Calculated properties

compound	case	theory	remark	log₁₀(p/bar) of the gas at 25 °C	log₁₀(p/bar) of the gas at 100 °C	log₁₀(p/bar) of the gas at 400 °C
additional S atom in a-Ru$_{50}$Ta$_{50}$	mean of cells, lowest-energy site at occupancy 0.5, equilibrated with ideal spin-triplet S$_{2}$ gas	DFT-r2SCAN	not checked against measurements; a learned potential made the glass	-53.8	-41.0	-18.3
additional Br atom in a-TaN	average over structural realizations, fractional occupancy 0.5 at the lowest-energy site, at equilibrium in an ideal Br$_{2}$ atmosphere	PBEsol on rescaled r²SCAN geometries	not checked against measurements; a site's energy may be too low, if the glass itself settled; a most stable site has a host atom moved to another place, and a lower one may have been missed; a cell of the glass isn't fully settled; a learned potential made the glass	7.4	7.8	8.5